Relaxed structures from a DFT study of interstitial Co in GaAlSb2 (P-4m2)

They can include metastable forms and reference structures, such as a clean host or a free molecule. Learned potentials proposed many of the starting structures, and made any amorphous part.

A periodic cell (Al12CoGa12Sb24, charge +3, atomic moments summing to 3.1 μB), relaxed in r2SCAN+rVV10 with forces of up to 0.11 eV/Å left:
49
Lattice="-4.3383 -8.6766 -6.1288 4.3383 -8.6766 6.1288 -8.6766 4.3383 6.1288" pbc="T T T"
Co -4.388 -8.671 -3.145
Al -6.503 -6.494 -3.055
Sb -2.203 -13.028 -1.543
Sb -6.519 -8.668 -1.462
Sb -2.176 -8.687 -1.491
Sb -6.48 -4.335 -1.504
Sb -2.214 -4.332 -1.54
Ga -8.662 -4.335 -0.012
Ga -4.336 -4.323 0.029
Ga -4.334 -8.68 0.078
Sb 0.01 -15.143 1.481
Sb -4.33 -10.875 1.542
Sb -0.007 -10.846 1.548
Sb -8.663 -6.486 1.529
Sb -4.335 -6.488 1.545
Sb -0.011 -6.524 1.536
Sb -8.668 -2.185 1.526
Sb -0.004 -2.21 1.48
Sb -4.324 -2.137 1.527
Al -10.848 -6.521 3.044
Al -6.511 -10.845 3.065
Al -2.172 -10.838 3.08
Al -6.506 -6.526 3.073
Al -2.173 -6.517 3.078
Al -10.84 -2.174 3.053
Al -6.503 -2.173 3.054
Al -2.177 -2.171 3.078
Sb -6.489 -13.011 4.615
Sb -6.477 -8.694 4.618
Sb -2.172 -8.678 4.623
Sb 2.161 -8.676 4.601
Sb -6.481 -4.34 4.585
Sb -2.143 -4.339 4.614
Sb -6.514 0.021 4.574
Ga -8.69 -8.567 6.035
Ga -8.703 -0.118 6.037
Ga -0.002 -8.669 6.117
Ga -8.597 -4.351 6.137
Ga -4.325 -4.352 6.112
Ga 0.003 -4.354 6.145
Ga -4.325 -8.679 6.153
Ga -4.443 -0.006 6.185
Sb -4.325 -6.503 7.646
Sb -4.319 -2.196 7.644
Sb 0.022 -6.526 7.66
Al -6.487 -6.497 9.173
Al -2.165 -6.481 9.174
Al -6.497 -2.179 9.167
Ga -4.341 -4.34 12.208

A periodic cell (Al12CoGa12Sb24, charge +3, atomic moments summing to 1.9 μB), relaxed in r2SCAN+rVV10 with forces of up to 0.17 eV/Å left:
49
Lattice="-4.3383 -8.6766 -6.1288 4.3383 -8.6766 6.1288 -8.6766 4.3383 6.1288" pbc="T T T"
Co -3.89 -8.708 -3.189
Al -2.217 -10.795 -3.068
Al -6.59 -6.471 -3.07
Al -2.225 -6.565 -3.048
Sb -2.201 -12.987 -1.506
Sb -6.488 -8.662 -1.535
Sb -2.208 -4.372 -1.483
Sb -6.534 -4.327 -1.505
Sb -2.12 -8.681 -1.311
Ga -8.685 -8.667 0.013
Ga -8.69 -4.335 0.006
Ga -4.38 -4.34 0.009
Ga -4.379 -8.68 0.078
Sb -0.086 -15.167 1.518
Sb -8.719 -6.489 1.546
Sb -4.398 -2.159 1.526
Sb -0.085 -2.207 1.501
Sb -4.379 -10.873 1.555
Sb -0.021 -10.867 1.61
Sb -4.389 -6.49 1.559
Sb -0.021 -6.511 1.6
Sb -8.737 -2.193 1.56
Al -6.545 -10.851 3.072
Al 2.172 -10.865 3.093
Al -2.221 -10.828 3.085
Al -6.557 -6.517 3.078
Al -2.223 -6.516 3.084
Al -6.557 -2.17 3.061
Al -2.248 -2.179 3.06
Sb -6.516 -13.015 4.63
Sb -6.499 -8.69 4.625
Sb -2.212 -8.674 4.643
Sb 2.124 -8.671 4.621
Sb -6.471 -4.338 4.604
Sb -2.18 -4.336 4.615
Sb -6.486 0.011 4.598
Ga -0.035 -8.669 6.13
Ga -8.674 -8.579 6.069
Ga -4.328 -4.345 6.137
Ga -0.023 -4.335 6.124
Ga -8.655 -0.122 6.059
Ga -4.363 -8.687 6.168
Ga -8.509 -4.356 6.223
Sb -4.372 -6.507 7.671
Sb -0.056 -6.503 7.654
Sb -4.349 -2.17 7.654
Al -2.211 -6.491 9.186
Al -6.495 -2.149 9.199
Ga -4.363 -4.342 12.196

A periodic cell (Al12CoGa12Sb24, charge +1, atomic moments summing to 1.9 μB), relaxed in r2SCAN+rVV10 with forces of up to 0.23 eV/Å left:
49
Lattice="-4.3383 -8.6766 -6.1288 4.3383 -8.6766 6.1288 -8.6766 4.3383 6.1288" pbc="T T T"
Co -3.491 -8.702 -3.671
Al -2.19 -6.548 -3.088
Al -6.567 -6.524 -3.039
Sb -2.203 -13.018 -1.55
Sb -6.549 -8.696 -1.511
Sb -2.207 -4.372 -1.547
Sb -6.51 -4.348 -1.536
Sb -2.195 -8.697 -1.412
Ga -8.667 -4.358 -0.008
Ga -4.354 -4.372 0
Ga 0 -0.025 -0.001
Ga -4.422 -8.708 0.059
Sb -0.082 -15.112 1.5
Sb -4.365 -10.888 1.54
Sb -0.016 -10.867 1.532
Sb -8.688 -6.518 1.517
Sb -4.358 -6.526 1.534
Sb -0.014 -6.525 1.534
Sb -0.076 -2.291 1.5
Sb -8.695 -2.203 1.515
Sb -4.355 -2.193 1.503
Al -10.858 -6.502 3.037
Al -6.52 -2.192 3.045
Al -6.534 -10.884 3.075
Al -2.19 -10.855 3.065
Al 2.159 -10.864 3.068
Al -6.526 -6.529 3.067
Al -2.188 -6.527 3.071
Al 2.163 -6.529 3.069
Al -2.229 -2.193 3.094
Sb -6.512 -13.043 4.618
Sb -6.476 -8.704 4.584
Sb -2.172 -8.694 4.602
Sb 2.16 -8.697 4.616
Sb -6.493 -4.354 4.577
Sb -2.191 -4.364 4.611
Sb -6.484 -0.015 4.564
Ga -8.664 -8.613 6.035
Ga -8.664 -0.111 6.026
Ga -4.332 -8.699 6.138
Ga -0.008 -8.693 6.133
Ga -4.351 -4.364 6.143
Ga -0.015 -4.354 6.123
Ga -8.594 -4.355 6.154
Ga -4.371 -0.03 6.156
Sb -0.022 -6.522 7.641
Sb -4.36 -6.532 7.65
Sb -4.353 -2.201 7.658
Al -2.191 -6.512 9.18

A periodic cell (Al12CoGa12Sb24, charge -3), relaxed in r2SCAN+rVV10 with forces of up to 0.14 eV/Å left:
49
Lattice="-4.3383 -8.6766 -6.1288 4.3383 -8.6766 6.1288 -8.6766 4.3383 6.1288" pbc="T T T"
Al -2.192 -10.67 -3.083
Al -6.549 -6.396 -2.97
Sb -2.247 -4.593 -1.711
Sb -2.174 -12.932 -1.576
Sb -6.447 -8.649 -1.544
Sb -2.184 -8.653 -1.352
Sb -6.632 -4.285 -1.359
Ga -0.143 -4.385 -0.123
Ga -4.286 -4.281 -0.061
Ga -4.314 -12.984 0.012
Ga -0.039 -12.891 0.007
Ga -8.623 -8.718 -0.009
Ga -4.354 -8.626 0.121
Ga 0.005 -8.624 0.117
Ga -12.865 -4.183 0.198
Ga -8.819 -4.137 0.25
Co -10.829 -5.194 0.916
Sb 0.028 -2.283 1.422
Sb -8.696 -6.59 1.49
Sb -4.297 -2.151 1.537
Sb -0.056 -14.96 1.627
Sb -4.368 -10.83 1.586
Sb 0.02 -10.798 1.599
Sb -4.372 -6.413 1.578
Sb 0.029 -6.436 1.553
Sb -8.668 -1.895 1.656
Al -10.861 -3.367 2.252
Al -2.065 -2.112 3.015
Al -2.181 -10.857 3.13
Al -6.536 -10.848 3.133
Al -2.158 -6.457 3.075
Al 2.181 -6.514 3.133
Al -6.579 -6.428 3.072
Al -6.462 -2.078 3.095
Al 2.184 -10.92 3.191
Sb -6.468 -13.058 4.531
Sb -6.526 -8.621 4.604
Sb -2.116 -8.634 4.611
Sb -6.549 -4.271 4.624
Sb -2.162 -4.272 4.611
Sb -6.494 0.056 4.645
Sb 2.318 -8.694 4.665
Ga 0.104 -8.665 6.124
Ga -4.321 -8.578 6.101
Ga -4.35 -4.308 6.138
Sb -4.376 -6.462 7.645
Sb 0.019 -6.499 7.651
Sb -4.343 -2.179 7.672
Al -2.175 -6.512 9.138

A periodic cell (Al12CoGa12Sb24, charge -2, atomic moments summing to 0.8 μB), relaxed in r2SCAN+rVV10 with forces of up to 0.13 eV/Å left:
49
Lattice="-4.3383 -8.6766 -6.1288 4.3383 -8.6766 6.1288 -8.6766 4.3383 6.1288" pbc="T T T"
Ga -4.258 -8.56 -5.999
Al -2.19 -10.737 -3.063
Al -6.522 -6.417 -3
Sb -2.222 -4.602 -1.699
Sb -2.173 -12.975 -1.56
Sb -6.479 -8.625 -1.51
Sb -2.184 -8.678 -1.387
Sb -6.574 -4.296 -1.412
Ga -4.261 -4.27 -0.055
Ga -0.137 -4.341 -0.098
Ga -4.316 -12.975 0.014
Ga -0.035 -12.908 0.014
Ga -8.662 -8.662 0.006
Ga -4.352 -8.616 0.096
Ga -0.005 -8.619 0.099
Ga -8.757 -4.193 0.157
Co -10.842 -5.284 0.852
Sb -0.022 -2.241 1.494
Sb -4.313 -2.134 1.539
Sb -0.032 -15.019 1.591
Sb -4.349 -10.812 1.573
Sb 0.019 -10.794 1.587
Sb -8.657 -6.542 1.551
Sb -4.346 -6.412 1.564
Sb 0.021 -6.43 1.55
Sb -8.674 -1.976 1.618
Al -10.855 -3.421 2.222
Al -6.518 -10.777 3.108
Al -2.173 -10.838 3.123
Al -2.155 -6.459 3.084
Al 2.174 -6.53 3.122
Al -6.513 -6.411 3.108
Al -6.479 -2.093 3.09
Al -2.131 -2.1 3.076
Al 2.172 -10.942 3.183
Sb -6.485 -12.986 4.534
Sb 2.261 -8.714 4.643
Sb -6.511 -8.6 4.631
Sb -2.131 -8.631 4.623
Sb -6.532 -4.257 4.65
Sb -2.165 -4.282 4.626
Sb -6.514 0.058 4.639
Ga -4.316 -8.578 6.136
Ga 0.072 -8.647 6.137
Ga -4.338 -4.292 6.165
Sb 0.019 -6.479 7.663
Sb -4.367 -6.45 7.679
Sb -4.341 -2.137 7.678
Al -2.165 -6.49 9.17

A periodic cell (Al12CoGa12Sb24, atomic moments summing to 1.1 μB), relaxed in r2SCAN+rVV10 with forces of up to 0.18 eV/Å left:
49
Lattice="-4.3383 -8.6766 -6.1288 4.3383 -8.6766 6.1288 -8.6766 4.3383 6.1288" pbc="T T T"
Al -6.516 -6.477 -3.051
Al -2.183 -6.492 -3.055
Sb -2.174 -12.963 -1.547
Sb -6.489 -8.635 -1.504
Sb -2.17 -8.649 -1.507
Sb -6.544 -4.325 -1.489
Sb -2.189 -4.335 -1.513
Ga -4.328 -12.994 0.003
Ga -0.025 -12.979 0.007
Ga -4.325 -8.661 0.032
Ga -0.016 -8.657 0.036
Ga -0.009 -4.363 -0.005
Ga -12.983 -4.308 0.021
Ga -8.706 -4.324 0.029
Ga -4.355 -4.328 0.021
Co -10.838 -5.333 0.802
Sb -0.011 -15.144 1.53
Sb -4.335 -10.831 1.541
Sb -0.006 -10.83 1.549
Sb -4.332 -2.158 1.538
Sb -0.031 -2.212 1.525
Sb -8.684 -2.142 1.539
Sb -8.64 -6.563 1.551
Sb -4.337 -6.489 1.55
Sb 0.013 -6.499 1.555
Al -10.85 -6.452 3.05
Al -6.499 -10.767 3.084
Al -2.176 -10.83 3.098
Al 2.174 -10.841 3.081
Al -2.162 -6.484 3.087
Al 2.187 -6.49 3.094
Al -6.489 -6.437 3.116
Al -6.509 -2.138 3.075
Al -2.172 -2.119 3.104
Sb -6.508 -13 4.512
Sb -2.149 -8.656 4.621
Sb 2.211 -8.674 4.622
Sb -6.515 -8.622 4.63
Sb -6.517 -4.281 4.646
Sb -2.163 -4.308 4.613
Sb -6.509 0.027 4.612
Ga -4.33 -8.668 6.128
Ga 0.031 -8.672 6.136
Ga -4.327 -4.334 6.147
Ga -4.335 -0.023 6.126
Sb -4.346 -6.512 7.649
Sb 0.01 -6.497 7.643
Sb -4.327 -2.172 7.669
Al -2.168 -6.517 9.164

A periodic cell (Al12CoGa12Sb24, atomic moments summing to 2.2 μB), relaxed in r2SCAN+rVV10 with forces of up to 0.12 eV/Å left:
49
Lattice="-4.3383 -8.6766 -6.1288 4.3383 -8.6766 6.1288 -8.6766 4.3383 6.1288" pbc="T T T"
Co -3.217 -8.7 -3.837
Al -6.566 -6.507 -3.029
Sb -2.22 -13.012 -1.535
Sb -6.504 -8.703 -1.526
Sb -2.227 -8.691 -1.464
Sb -2.226 -4.38 -1.522
Sb -6.53 -4.346 -1.507
Ga -12.918 -4.377 0.05
Ga -4.376 -4.369 0.028
Ga -8.701 -4.349 0.01
Ga -4.374 -8.705 0.078
Sb -0.093 -15.096 1.523
Sb -0.021 -10.866 1.524
Sb -8.692 -6.537 1.493
Sb -0.014 -6.505 1.528
Sb -0.099 -2.326 1.544
Sb -8.7 -2.17 1.499
Sb -4.369 -2.188 1.517
Sb -4.373 -10.893 1.552
Sb -4.37 -6.519 1.554
Al -10.868 -6.548 2.994
Al -10.876 -2.16 2.996
Al -6.538 -2.188 3.048
Al -6.545 -10.877 3.062
Al -2.188 -10.871 3.067
Al 2.138 -10.868 3.093
Al -6.547 -6.53 3.07
Al -2.183 -6.512 3.068
Al 2.156 -6.53 3.086
Al -2.24 -2.221 3.105
Sb -6.497 -13.044 4.573
Sb -6.508 -8.704 4.588
Sb -2.15 -8.691 4.58
Sb 2.224 -8.7 4.649
Sb -6.513 -4.356 4.582
Sb -2.212 -4.375 4.643
Sb -6.509 -0.013 4.568
Ga -4.322 -8.684 6.109
Ga 0.019 -8.697 6.125
Ga -8.696 -8.633 6.065
Ga -8.638 -4.347 6.147
Ga -8.689 -0.077 6.054
Ga -4.347 -0.033 6.113
Ga -4.375 -4.372 6.164
Ga -0.033 -4.364 6.151
Sb -0.025 -6.536 7.649
Sb -4.37 -2.188 7.648
Sb -4.389 -6.543 7.659
Al -2.2 -6.522 9.164

A periodic cell (Al12CoGa12Sb24, charge +2, atomic moments summing to 2.5 μB), relaxed in r2SCAN+rVV10:
49
Lattice="-4.3383 -8.6766 -6.1288 4.3383 -8.6766 6.1288 -8.6766 4.3383 6.1288" pbc="T T T"
Co -4.424 -8.683 -3.156
Al -6.491 -6.507 -3.062
Sb -2.21 -4.342 -1.553
Sb -2.198 -13.021 -1.538
Sb -2.184 -8.683 -1.493
Sb -6.486 -4.348 -1.504
Sb -6.532 -8.674 -1.449
Ga -4.328 -13.032 0.025
Ga -8.665 -4.336 -0.012
Ga -4.331 -4.323 0.02
Ga -4.33 -8.675 0.08
Sb -0.01 -15.141 1.471
Sb -4.328 -10.871 1.545
Sb -0.005 -10.855 1.543
Sb -8.671 -6.479 1.538
Sb -4.328 -6.484 1.546
Sb -0.007 -6.523 1.541
Sb -8.673 -2.183 1.521
Sb 0.007 -2.225 1.473
Sb -4.317 -2.148 1.531
Al -10.855 -6.518 3.045
Al -10.851 -2.187 3.045
Al -2.168 -10.851 3.084
Al -6.505 -10.845 3.062
Al -6.5 -6.508 3.066
Al -2.168 -6.507 3.086
Al -6.499 -2.173 3.051
Al -2.153 -2.155 3.08
Sb -6.496 -13.009 4.612
Sb -6.47 -8.681 4.599
Sb -2.168 -8.681 4.62
Sb 2.154 -8.68 4.601
Sb -6.487 -4.336 4.592
Sb -2.14 -4.331 4.618
Sb -6.512 0.011 4.575
Ga -8.67 -8.582 6.028
Ga -8.703 -0.113 6.034
Ga -4.324 -8.675 6.147
Ga -0.003 -8.674 6.128
Ga -8.617 -4.352 6.138
Ga -4.323 -4.338 6.115
Ga -4.434 0.011 6.189
Sb -4.324 -6.497 7.644
Sb 0.015 -6.526 7.669
Sb -4.326 -2.184 7.652
Al -6.486 -6.501 9.173
Al -2.166 -6.486 9.181
Al -6.493 -2.175 9.178
Ga -4.342 -4.349 12.209

A periodic cell (Al12CoGa12Sb24, charge +2, atomic moments summing to 2.5 μB), relaxed in r2SCAN+rVV10 with forces of up to 0.13 eV/Å left:
49
Lattice="-4.3383 -8.6766 -6.1288 4.3383 -8.6766 6.1288 -8.6766 4.3383 6.1288" pbc="T T T"
Al -6.498 -6.561 -3.103
Al -2.16 -6.53 -3.048
Sb -2.134 -13.027 -1.554
Sb -6.501 -8.706 -1.53
Sb -2.142 -8.7 -1.51
Sb -6.413 -4.399 -1.532
Sb -2.147 -4.354 -1.527
Ga -4.329 -8.597 -0.032
Ga -8.681 -4.341 0.027
Ga -4.254 -4.322 0.066
Ga -0.058 0.01 0.055
Sb -4.311 -10.868 1.443
Sb 0.025 -15.173 1.531
Sb 0.021 -10.866 1.518
Sb -8.658 -6.532 1.506
Sb 0.029 -6.518 1.522
Sb -8.672 -2.165 1.527
Sb -4.324 -2.155 1.542
Sb 0.023 -2.192 1.518
Sb -4.32 -6.506 1.563
Al -6.508 -10.832 3.074
Al -2.121 -10.812 3.07
Al -10.829 -6.509 3.051
Al -6.503 -6.505 3.067
Al -2.127 -6.516 3.06
Al -6.497 -2.197 3.062
Al -2.142 -2.191 3.053
Co -4.329 -12.027 3.799
Sb -6.583 -13.1 4.585
Sb -6.499 -8.679 4.61
Sb -2.164 -8.671 4.622
Sb 2.179 -8.689 4.586
Sb -6.493 -4.35 4.616
Sb -2.155 -4.352 4.601
Sb -6.506 -0.03 4.601
Ga -8.672 -8.683 6.117
Ga -4.337 -8.678 6.124
Ga 0.019 -8.699 6.11
Ga -4.317 -4.361 6.118
Ga 0.032 -4.402 6.073
Ga -8.654 -4.342 6.136
Ga -8.663 -0.017 6.125
Ga -4.333 -0.018 6.101
Sb -4.333 -6.523 7.644
Sb 0.022 -6.544 7.622
Sb -4.307 -2.189 7.633
Al -2.15 -6.581 9.136
Al -6.491 -6.525 9.194
Al -6.472 -2.184 9.174

A periodic cell (Al12CoGa12Sb24, charge +2, atomic moments summing to 2.5 μB), relaxed in r2SCAN+rVV10 with forces of up to 0.33 eV/Å left:
49
Lattice="-4.3383 -8.6766 -6.1288 4.3383 -8.6766 6.1288 -8.6766 4.3383 6.1288" pbc="T T T"
Ga -4.336 -8.696 -6.089
Al -2.179 -10.847 -3.023
Al -6.487 -6.521 -3.026
Al -2.179 -6.498 -3.037
Sb -2.167 -13.021 -1.49
Sb -6.503 -8.688 -1.478
Sb -2.158 -8.669 -1.489
Sb -6.501 -4.356 -1.478
Sb -2.177 -4.347 -1.476
Ga -4.324 -13.05 0.041
Ga -8.675 -8.674 0.019
Ga -4.328 -8.702 0.026
Ga -8.678 -4.353 0.01
Ga -4.339 -4.33 0.045
Ga -0.005 -4.34 0.026
Ga -0.021 -13.009 0.059
Ga -0.018 -8.695 0.057
Sb -4.339 -10.867 1.543
Sb 0.004 -15.195 1.554
Sb -0.021 -10.854 1.582
Sb -8.698 -6.509 1.563
Sb -4.346 -6.525 1.568
Sb 0.003 -6.508 1.555
Sb -8.672 -2.197 1.575
Sb -4.336 -2.161 1.552
Sb -0.003 -2.186 1.571
Al -6.487 -10.858 3.087
Al -2.197 -10.872 3.096
Al 2.143 -10.861 3.1
Al -6.531 -6.516 3.085
Al -2.168 -6.513 3.084
Al 2.153 -6.521 3.108
Al -6.482 -2.174 3.091
Al -2.179 -2.171 3.088
Sb -6.516 -13.025 4.642
Sb -6.525 -8.678 4.647
Sb -2.151 -8.682 4.634
Sb 2.183 -8.693 4.643
Sb -2.171 -4.357 4.645
Sb -6.513 -0.013 4.646
Sb -6.519 -4.353 4.657
Co -4.473 -6.598 4.811
Ga -4.312 -8.722 6.169
Ga 0.028 -8.663 6.168
Ga -4.338 -4.304 6.183
Sb -4.345 -6.51 7.71
Sb 0.019 -6.521 7.705
Sb -4.347 -2.151 7.714
Al -2.145 -6.52 9.223

A periodic cell (Al12CoGa12Sb24, charge +1, atomic moments summing to 1.9 μB), relaxed in r2SCAN+rVV10 with forces of up to 0.13 eV/Å left:
49
Lattice="-4.3383 -8.6766 -6.1288 4.3383 -8.6766 6.1288 -8.6766 4.3383 6.1288" pbc="T T T"
Al -6.529 -6.502 -3.102
Sb -2.168 -13.006 -1.575
Sb -6.51 -8.668 -1.569
Sb -2.166 -8.663 -1.568
Sb -6.508 -4.329 -1.581
Sb -2.178 -4.329 -1.569
Ga -8.672 -8.645 -0.033
Ga -4.341 -8.647 -0.05
Ga -8.669 -4.304 -0.048
Ga -4.348 -4.337 -0.041
Sb -4.312 -10.833 1.446
Sb 0.003 -15.175 1.493
Sb 0.01 -10.834 1.479
Sb -8.679 -6.475 1.462
Sb -4.341 -6.499 1.485
Sb -0.018 -6.494 1.469
Sb -8.655 -2.169 1.488
Sb -4.324 -2.157 1.459
Sb 0.007 -2.169 1.485
Al -6.472 -10.846 2.979
Al -2.164 -10.843 3.017
Al -10.824 -6.481 3.014
Al -6.522 -6.492 3.008
Al -2.178 -6.488 3.027
Al -10.818 -2.158 3.023
Al -6.477 -2.165 3.022
Al -2.172 -2.148 3.019
Co -8.612 -10.878 4.445
Sb -6.514 -13.005 4.543
Sb -6.508 -8.686 4.541
Sb -2.163 -8.668 4.538
Sb 2.166 -8.658 4.552
Sb -6.496 -4.333 4.562
Sb -2.164 -4.316 4.553
Sb -6.501 -0.001 4.565
Ga -8.674 -8.666 6.098
Ga -4.323 -8.711 6.079
Ga -0.017 -8.648 6.1
Ga -4.327 -4.36 6.093
Ga -8.67 -4.33 6.08
Ga -0.01 -4.347 6.092
Ga -8.678 0.011 6.075
Sb -4.338 -6.533 7.583
Sb -0.014 -6.494 7.62
Sb -4.343 -2.168 7.609
Al -6.486 -6.509 9.14
Al -2.194 -6.52 9.144
Al -6.53 -2.154 9.135
Ga -4.34 -4.342 12.232

A periodic cell (Al12CoGa12Sb24, charge +1, atomic moments summing to 1.9 μB), relaxed in r2SCAN+rVV10 with forces of up to 0.25 eV/Å left:
49
Lattice="-4.3383 -8.6766 -6.1288 4.3383 -8.6766 6.1288 -8.6766 4.3383 6.1288" pbc="T T T"
Co -5.242 -8.675 -3.702
Al -6.535 -6.523 -3.092
Sb -2.202 -4.324 -1.55
Sb -2.193 -13.023 -1.54
Sb -2.135 -8.68 -1.504
Sb -6.518 -4.355 -1.538
Sb -6.511 -8.678 -1.428
Ga -4.282 -8.684 0.046
Ga -8.679 -4.342 -0.003
Ga -4.361 -4.348 -0.005
Sb 0.047 -15.093 1.518
Sb -4.339 -10.865 1.534
Sb -0.002 -10.837 1.534
Sb -8.651 -6.503 1.521
Sb -4.318 -6.501 1.525
Sb 0.012 -6.51 1.527
Sb 0.067 -2.254 1.506
Sb -8.662 -2.172 1.504
Sb -4.344 -2.153 1.485
Al -6.5 -2.183 3.045
Al -2.181 -2.146 3.025
Al -2.173 -10.857 3.067
Al -6.512 -10.847 3.068
Al -10.791 -6.503 3.089
Al -6.486 -6.515 3.066
Al -2.156 -6.488 3.063
Al -10.796 -2.18 3.086
Sb -6.523 0.006 4.547
Sb -6.518 -13.011 4.612
Sb -6.495 -8.682 4.596
Sb -2.201 -8.671 4.573
Sb 2.145 -8.669 4.604
Sb -6.498 -4.34 4.584
Sb -2.161 -4.312 4.584
Ga -4.339 -8.67 6.131
Ga -0.05 -8.664 6.1
Ga 4.308 -8.673 6.116
Ga -8.694 -8.598 6.059
Ga -8.641 -4.336 6.137
Ga -4.333 -4.333 6.102
Ga -0.015 -4.329 6.123
Ga -8.705 -0.073 6.052
Ga -4.439 -0.002 6.157
Sb -4.341 -6.493 7.627
Sb -0.02 -6.507 7.629
Sb -4.328 -2.184 7.64
Al -6.497 -6.492 9.177
Al -2.187 -6.481 9.177
Al -6.491 -2.168 9.179

A periodic cell (Al12CoGa12Sb24, atomic moments summing to 1.1 μB), relaxed in r2SCAN+rVV10 with forces of up to 0.16 eV/Å left:
49
Lattice="-4.3383 -8.6766 -6.1288 4.3383 -8.6766 6.1288 -8.6766 4.3383 6.1288" pbc="T T T"
Al -2.18 -10.826 -3.061
Al -6.523 -6.453 -3.053
Al -2.236 -6.474 -3.032
Co -4.422 -5.471 -2.245
Sb -6.529 -8.654 -1.552
Sb -2.188 -12.991 -1.531
Sb -2.182 -8.661 -1.523
Sb -2.132 -4.271 -1.54
Sb -6.611 -4.24 -1.527
Ga -4.365 -8.673 -0.016
Ga -0.009 -8.685 -0.01
Ga -4.356 -4.355 -0.021
Ga 0.01 -4.382 0.036
Ga -0.027 -0.048 0.009
Ga -8.735 -4.346 0.068
Sb -0.01 -15.163 1.464
Sb -4.372 -10.836 1.51
Sb -0.014 -10.847 1.515
Sb -8.685 -6.537 1.532
Sb -4.349 -6.512 1.514
Sb -0.013 -6.542 1.545
Sb -4.363 -2.186 1.483
Sb -0.019 -2.195 1.537
Sb -8.736 -2.154 1.555
Al -2.197 -10.788 3.035
Al -6.531 -2.16 3.046
Al -6.527 -10.836 3.072
Al -6.509 -6.491 3.065
Al -2.193 -6.488 3.073
Al 2.166 -6.483 3.071
Al -2.207 -2.157 3.053
Sb -6.528 -13.004 4.616
Sb -6.51 -8.659 4.592
Sb -2.19 -8.653 4.607
Sb 2.152 -8.65 4.598
Sb -6.514 -4.32 4.596
Sb -2.183 -4.316 4.595
Sb -6.524 0.008 4.589
Ga -8.687 -8.652 6.099
Ga -4.357 -8.679 6.137
Ga -0.016 -8.672 6.122
Ga -4.346 -4.337 6.125
Ga -0.017 -4.329 6.124
Ga -4.349 -0.011 6.111
Sb -4.331 -6.5 7.642
Sb 0.007 -6.499 7.644
Sb -4.351 -2.169 7.646
Al -6.509 -6.462 9.165
Al -2.165 -6.49 9.194

A periodic cell (Al12CoGa12Sb24, atomic moments summing to 1.1 μB), relaxed in r2SCAN+rVV10 with forces of up to 0.10 eV/Å left:
49
Lattice="-4.3383 -8.6766 -6.1288 4.3383 -8.6766 6.1288 -8.6766 4.3383 6.1288" pbc="T T T"
Ga -4.324 -8.711 -6.046
Co -3.475 -8.704 -3.671
Al -6.565 -6.52 -3.039
Sb -2.201 -12.972 -1.586
Sb -2.204 -4.424 -1.58
Sb -6.505 -8.701 -1.521
Sb -6.517 -4.349 -1.524
Sb -2.265 -8.697 -1.433
Ga -8.68 -4.355 0.005
Ga -4.34 -4.374 -0.011
Ga -4.404 -8.7 0.101
Sb -0.088 -15.112 1.526
Sb -0.014 -10.866 1.516
Sb -8.658 -6.535 1.499
Sb -0.005 -6.516 1.515
Sb -0.075 -2.306 1.53
Sb -8.672 -2.185 1.505
Sb -4.349 -2.198 1.503
Sb -4.371 -10.897 1.56
Sb -4.356 -6.507 1.557
Al -10.85 -6.445 2.974
Al -10.868 -2.263 2.979
Al -6.513 -2.191 3.042
Al -6.539 -10.898 3.091
Al -2.179 -10.863 3.065
Al 2.147 -10.876 3.085
Al -6.524 -6.525 3.078
Al -2.168 -6.512 3.066
Al 2.158 -6.522 3.081
Al -2.218 -2.201 3.09
Sb -6.533 -13.053 4.641
Sb -6.491 -8.706 4.591
Sb -2.157 -8.687 4.589
Sb 2.193 -8.699 4.632
Sb -2.2 -4.363 4.626
Sb -6.52 -4.349 4.59
Sb -6.489 -0.016 4.564
Ga -8.691 -8.648 6.049
Ga -8.68 -0.075 6.025
Ga -4.324 -8.69 6.125
Ga 0.007 -8.693 6.129
Ga -8.669 -4.352 6.124
Ga -0.002 -4.348 6.115
Ga -4.341 -0.037 6.124
Ga -4.37 -4.364 6.151
Sb -0.026 -6.518 7.64
Sb -4.371 -6.534 7.657
Sb -4.355 -2.195 7.661
Al -2.194 -6.509 9.182

A periodic cell (Al12CoGa12Sb24, charge -1), relaxed in r2SCAN+rVV10 with forces of up to 0.14 eV/Å left:
49
Lattice="-4.3383 -8.6766 -6.1288 4.3383 -8.6766 6.1288 -8.6766 4.3383 6.1288" pbc="T T T"
Al -6.481 -6.465 -3.035
Al -2.176 -6.484 -3.031
Sb -2.17 -8.714 -1.613
Sb -6.51 -4.228 -1.582
Sb -2.153 -12.998 -1.541
Sb -6.427 -8.661 -1.512
Sb -2.189 -4.29 -1.541
Ga -8.626 -8.685 -0.024
Ga -8.656 -4.32 -0.015
Ga -4.368 -4.286 -0.016
Ga -4.284 -8.637 0.062
Ga -0.071 -8.645 0.058
Co -2.177 -9.459 0.891
Sb 0.012 -15.215 1.522
Sb -4.294 -10.914 1.464
Sb -0.031 -10.926 1.463
Sb -8.656 -6.513 1.49
Sb 0.004 -6.461 1.536
Sb -4.372 -6.433 1.528
Sb -8.69 -2.158 1.54
Sb 0.002 -2.183 1.491
Sb -4.328 -2.16 1.556
Al -6.435 -10.802 3.029
Al -2.162 -10.702 3.021
Al -10.831 -6.53 3.009
Al -2.189 -6.526 3.035
Al 2.104 -10.784 3.055
Al -6.528 -6.461 3.087
Al -6.518 -2.165 3.087
Al -2.138 -2.166 3.084
Sb -6.495 -12.974 4.586
Sb -6.473 -8.656 4.582
Sb 2.15 -8.636 4.615
Sb -2.186 -4.361 4.589
Sb -6.487 0.016 4.606
Sb -2.158 -8.629 4.654
Sb -6.576 -4.318 4.66
Ga -8.654 -8.746 6.092
Ga 0.002 -4.389 6.089
Ga -4.35 -4.341 6.128
Ga -8.683 0.004 6.099
Ga -4.336 -8.659 6.161
Ga 0.006 -8.661 6.184
Sb -4.307 -2.169 7.646
Sb -4.363 -6.491 7.683
Sb 0.02 -6.5 7.683
Al -2.17 -6.485 9.202
Al -6.489 -2.138 9.189
Ga -4.331 -4.348 12.242
